DFT results

With r2SCAN, we obtain for Zr5CSb3 (P63/mcm, No. 193) a mean surface energy of the equilibrium morphology of 1.20 J m⁻², a proportion of the equilibrium particle surface occupied by the dominant facet type of 46 %, an ECS flatness of 1, a particle elongation (Gibbs–Wulff construction) of 1.05, a sphericity (Wulff construction) of 0.95 and a nanoparticle formation energy (size 5 nm) of -0.693 eV atom⁻¹. Calculations on Pd6Cu3Al (010) (P21/m, No. 11) with RPBE yield a H adsorption energy (RPBE) of -0.31 eV, a RPBE Ead(CO) of -1.47 eV and a RPBE ΔΔE_ads (H − CO) of 1.16 eV. Calculations on CaScInTeSe6 (C2, No. 5) with r2SCAN yield a bulk modulus B0 of 34 GPa. With r2SCAN+rVV10, we obtain for the (0001) facet of LiBiO3 (lithium bismuthate) (R-3, No. 148) an ionisation energy I at the semilocal level of 7.40 eV and an electron affinity χ from a semilocal functional of 5.67 eV. With r2SCAN, we obtain for the (10-11) surface of Hf5As4 (P63/mcm) an electron work function of 3.8 eV. With r2SCAN, we obtain for Ba5Nb2O9(O2) (Cmcm, No. 63) a magnetization M of 0.0 μB/atom. With PBEsol, we obtain for TiCd2 (P-3m1, No. 164) a volume per atom of 19 A^3/atom. Calculations on BiCuS2 (0001) (P3m1, No. 156) with r2SCAN (remark: may be polar) yield a surface energy of 0.3 J m⁻². Calculations on MoO2 (molybdenum dioxide) (P21, No. 4) with r2SCAN yield a shear modulus μ of 129 GPa and a Young's modulus of 325 GPa. With a learned potential, on slabs that it relaxed and DFT didn't, we obtain for Ga4Si3P3N13 (P-43n, No. 218) an average surface energy of the equilibrium crystal shape from slabs relaxed with a machine-learned potential rather than DFT of 2.48 J m⁻², a percentage area of the dominant form in the equilibrium habit, from slabs optimised with a machine-learned interatomic potential and not DFT of 64 %, a Wulff shape flatness (MLIP-relaxed slabs, no DFT relaxation) of 1, an elongation of the Wulff polyhedron based on surface slabs relaxed by a machine-learned force field instead of DFT of 1 and a sphericity Ψ of the Wulff construction from slabs optimized with a machine-learned interatomic potential and not with DFT of 0.97. With r2SCAN, we obtain for TaIrGe (F-43m, No. 216) a calculated density of 13.82 g/cm³, a formation energy ΔEcp relative to the most competing phases of -190 meV/atom and an energy of cohesion of 7.02 eV atom⁻¹. Calculations on Ti2ON (I41/amd, No. 141) with r2SCAN yield a bulk modulus B0 of 242 GPa. Calculations on ZnSc4Hf(AsO4)6 (Cm) with evGW0 from r2SCAN yield an Eg^dir (evGW₀) of 6.46 eV. With r2SCAN, we obtain for the (110) surface of Lu3Bi5O12 (I-43m) an ionization energy of 5.0 eV. With HSE06, we obtain for ordered MgTe0.5S0.5 (P-4m2, No. 115) a valence band complexity factor Nv*K* from HSE06 of 1.2, a HSE06 hole effective mass along the lightest direction of 0.50 m_0, a largest principal hole effective mass (HSE06) of 2.37 m_0, a HSE06 minimum direct VB1–VB2 splitting near the VBM of 0.32 eV, an assured hole complexity factor calculated with the HSE06 hybrid functional of 1.1 and an assured DOS mass md* for holes from HSE06 of 0.70 m_0. Calculations on Ag8NbP7N16 (001) (P-4, No. 81) with r2SCAN (remark: perhaps lowered by a distortion) yield a surface energy of 1.8 J m⁻². With r2SCAN, we obtain for the (11-2) surface of Co2Rh (C2/m) an electron work function of 4.9 eV. With r2SCAN+rVV10, we obtain for Ba2La2Bi3 (R-3m, No. 166) (remark: the magnetic order is undecided) a magnetization M of 0.1 μB/atom. Calculations on Ti4N3 (Cmmm, No. 65) with r2SCAN yield a bulk modulus B0 of 240 GPa. Calculations on the (100) facet of Ag2TeO3 (silver tellurite) (P21/c, No. 14) with r2SCAN yield an ionization energy of 5.2 eV. With r2SCAN, we obtain for PdSi2 (Fm-3m, No. 225) a volume per atom of 16 A^3/atom. With PBEsol, we obtain for the (100) surface of Hf2SiN4 (Fd-3m) an electron work function of 4.8 eV. Calculations on Ti2VO4 (Imma) with r2SCAN yield a computed band-gap energy of 0.0 eV. With r2SCAN+U, we obtain for ordered K0.5Na0.5CuO2 (Pmmn, No. 59) a bulk modulus B0 of 45 GPa.